When PaHSeBr (R3m) is calculated with r²SCAN+rVV10, the magnetic moment at the Pa site is 0.74 μ_B and the magnetic moment at the Se site is -0.03 μ_B.

We ran r2SCAN on Cu(O$_2$)F (Pmn2$_1$) and found that its m*$_h$,b is 2.0 m_e, its effective mass of holes in the a direction is 2.2 m_e and its hole effective mass along the c axis is 8.6 m_e.

We ran r2SCAN on Cr$_{12}$Al$_{17}$ intermetallic (I$\bar{4}$3m) and found that its Drude plasma energy ħΩ_p is 1.44 eV, its RMS Fermi velocity is 1.56 ×10⁵ m/s and its electrical resistivity times electron MFP is 40.3 ×10⁻¹⁶ Ω m².

We ran r²SCAN+rVV10 on La4ZrN4 (R-3m) and found that its ħω_p (intraband, unscreened) is 3.54 eV, its minimum unscreened plasma energy over polarizations is 3.12 eV, its position of the lowest plasmon resonance is 12.42 eV, its plasmonic quality factor −ε$_1$/ε$_2$ at 633 nm is 0.25, its fraction of incident sunlight absorbed by an opaque specimen is 50 % and its visible light transmission (VLT) through a 10 nm film is 73 %.

When the zirconium titanium nickel arsenide ZrTi$_2$Ni$_4$As$_4$ (Pm) is calculated with r2SCAN, the bulk modulus B$_0$ is 148 GPa.

When the silver lead chloride AgPb$_2$Cl$_5$ (C2/c) is calculated with r²SCAN shifted to the HSE06 gap+SOC, the refractive index extrapolated to infinite wavelength is 2.18, the clamped-ion dielectric permittivity ε(∞) is 4.74, the n at 589 nm is 2.27, the birefringence in the long-wavelength limit is 0.066, the optical birefringence at 589 nm is 0.085 and the constringence is 16.

We ran r²SCAN+rVV10 shifted to the HSE06 gap on C$_5$H$_4$O$_2$N$_4$ (P$\bar{1}$) and found that its direct absorption onset at α = 1 μm⁻¹ is 4.23 eV, its theoretical absorption onset energy minus bandgap is 0.03 eV, its direct absorption onset at α = 10 μm⁻¹ is 4.45 eV, its absorption coefficient at 589 nm from direct transitions is 0.00 per μm and its ideal solar cell efficiency for a 0.5 μm thick absorber with direct absorption only is 0.0 %.

We ran HSE06 on BaLaAuTeS$_2$ (Cmcm) and found that its theoretical minimum direct band gap is 1.72 eV, its theoretical band-gap energy (incl. SOC) is 1.65 eV and its theoretical direct gap E$_g$,dir with spin-orbit coupling included is 1.67 eV.

We ran HSE06 on Na3Li5Cl8 (R-3m) and found that its theoretical E$_g$ is 7.14 eV.

We ran r2SCAN on ScPd$_2$AuZn$_2$ intermetallic (P$\bar{3}$m1) and found that its ρλ figure of merit along the worst transport axis is 9.96 ×10⁻¹⁶ Ω m².

When La3Ir7Ge2 (R-3m) is calculated with r2SCAN, the bulk modulus B$_0$ is 186 GPa.

We ran r²SCAN shifted to the HSE06 gap on the lithium erbium thulium sulfide Li$_2$ErTmS$_4$ (P2/m) (remark: 4f levels left out) and found that its direct absorption onset at α = 1 μm⁻¹ is 4.00 eV, its theoretical absorption onset energy minus bandgap is 1.06 eV, its direct absorption onset at α = 10 μm⁻¹ is 4.05 eV, its absorption coefficient at 589 nm from direct transitions is 0.00 per μm and its ideal solar cell efficiency for a 0.5 μm thick absorber with direct absorption only is 0.0 %.

When Y$_3$CSb (P4/mbm) is calculated with r2SCAN, the ⟨V$_{Bader}$⟩(Y) is 17.1 Å3, the ⟨V$_{Bader}$⟩(C) is 19.5 Å3 and the ⟨V$_{Bader}$⟩(Sb) is 44.8 Å3.

We ran r2SCAN on FeNiPt$_6$ intermetallic (P4/mmm) and found that its magnitude of the spin contribution to the iron magnetic moment in the presence of SOC is 3.51 μ_B, its magnitude of the spin contribution to the nickel magnetic moment in the presence of SOC is 0.87 μ_B, its magnitude of the spin contribution to the platinum magnetic moment in the presence of SOC is 0.30 μ_B and its total spin magnetic moment with spin-orbit coupling is 5.94 μB per formula unit.

When La$_8$Zn$_2$Sn intermetallic (C2/m) is calculated with r2SCAN (remark: metallic, and in good metals electrons carry most of the heat), the bulk-to-shear modulus ratio is 2.53, the longitudinal wave speed c$_L$ is 2.99 km s⁻¹, the transverse wave speed c$_T$ is 1.52 km s⁻¹, the Debye velocity is 1.70 km s⁻¹, the Θ$_D$ is 161 K and the glass limit of κ$_{lat}$ is 0.34 W/mK.

When ordered Ga$_{0.5}$Al$_{0.5}$Cl$_2$ (Pnna) is calculated with r²SCAN+rVV10, the band gap pressure coefficient is -132 meV/GPa, the theoretical volumetric deformation potential of the energy gap is 2.08 eV and the bulk modulus (K) is 15.8 GPa.

When potassium europium double molybdate (P$\bar{1}$) is calculated with HSE06, the theoretical E$_g$ is 2.96 eV.

We ran r2SCAN on PdZnAl4 (I41/amd) and found that its interband ε$_2$ averaged over 800–2500 nm is 18.

When SrAg2Sn2 (I4/mmm) is calculated with r2SCAN, the average QTAIM charge of Sr is 1.42 e, the average QTAIM charge of Ag is -0.39 e and the average QTAIM charge of Sn is -0.32 e.

When the palladium chromium tantalum oxide PdCrTaO$_6$ (P4$_2$nm) is calculated with r²SCAN+U, the paramagnetic Curie–Weiss temperature is -69 K.

When Sr2InSi2 (P4/mbm) is calculated with r2SCAN, the ρλ figure of merit along the worst transport axis is 30.3 ×10⁻¹⁶ Ω m².

When C$_{22}$H$_{15}$ClN$_2$ (P$\bar{1}$) is calculated with r²SCAN+rVV10, the C 2p orbital occupancy per atom is 2.8, the occupied C 2p band center relative to the valence band maximum is -5.34 eV, the H 1s orbital occupancy per atom is 0.7, the occupied H 1s band center relative to the valence band maximum is -6.30 eV, the N 2p orbital occupancy per atom is 3.1 and the occupied N 2p band center relative to the valence band maximum is -4.85 eV.

When BaPt$_2$Al$_9$ intermetallic (I4$_1$/amd) is calculated with r2SCAN, the ρλ figure of merit along the worst transport axis is 37.8 ×10⁻¹⁶ Ω m².

When the tungsten molybdenum nickel phosphide WMoNiP$_3$ (C2/m) is calculated with r2SCAN, the Drude plasma energy ħΩ_p is 2.60 eV, the RMS Fermi velocity is 2.97 ×10⁵ m/s, the electrical resistivity times electron MFP is 23.3 ×10⁻¹⁶ Ω m², the lowest plasma frequency ω$_p$ is 2.22 eV, the plasma frequency along the direction where it is highest is 3.02 eV and the resistivity scaling figure of merit ρλ for the best axis is 18.1 ×10⁻¹⁶ Ω m².